Formula & Symmetry & Theory & Mean density of states in a window of roughly ±0.2 eV centred on E$_F$ [states/eV per atom] & Hill shear modulus [GPa] & Hill-averaged Young's modulus [GPa] & c$_{11}$ [GPa] & c$_{12}$ [GPa] & c$_{13}$ [GPa] \\
\hline
Ru2Al3 & I4/mmm & DFT (PBEsol) & 0.260 & 113.8 & 284.8 & 335.4 & 134.9 & 122.5 \\